Q: What does HSE06 ΔSCF on r2SCAN+rVV10 geometries give for a surface Hf atom (bonded to 6 O, and to O of the adsorbate; 1.8 Å below the adsorbate-free surface's top heavy atom) beside intact adsorbed BuOH on hydroxylated monoclinic HfO₂ (-111) facet with 2.3 terminal OH and 2.3 μ-OH groups per nm² (coverage 0.76 per nm²) (remark: its lab check passed, but had no case like this; less sure for a transition metal in a compound)?
A: The ΔBE(Hf 4f7/2) vs. the substrate peak is 0.17 eV.